DFT results

ordered Sn0.5Ge0.5S0.5Se1.5 (Cm), atomically thin sheet, 1 layer by PBE+D3(BJ) → average nearest-neighbor distance 2.544 Å, thickness between the outermost atoms 3.118 Å, lattice parameter a 3.675 Å, unit-cell edge length b 6.362 Å
2H-SiC(10-10) surface, 5.4 Å film, hydrogen-capped by PBE → excess energy per unit surface area vs. the bulk and free H2 molecules -0.059 J/m2
WMoN(110) surface (I4_1md), 7.5 Å film by PBEsol+SOC → electronic DOS in a window of about ±0.2 eV centered on the Fermi energy 0.621 states/eV per atom
AuCuSn8 (C222) by PET-MAD-S 1.6 (machine-learned potential) → volume per atom 25 Å³ per atom